First-principles data

At the HSE level, W3MoCu4O14 (space group P1) (remark: doubtful: it includes the strain energy of another functional's geometry) shows a mixing enthalpy with respect to P-1 Cu2Mo2O7 and P-1 Cu2W2O7 of 0.158 meV per atom.